DFT results

An In atom (bonded to 6 O; 3.77 Å from the defect) at an O vacancy holding one H (charge +1; as H on metal; the missing O was bonded to 3 In and 1 Zn; nearest metals Zn at 1.8 Å, In at 2.2 Å, In at 2.3 Å, In at 2.5 Å and Zn at 3.0 Å) in amorphous form of InGaZnO$_{4}$ was studied in DFT-r2SCAN (remark: such values missed their lab check, which had only other elements; a learned potential made the glass), where its ¹¹⁵In NQCC (C_Q) equals -279 MHz and its quadrupolar asymmetry equals 0.74.